Simulation summary

V4CoSe8 (C2/m) / r2SCAN meta-GGA / net magnetic moment μ: 0.54 μB/atom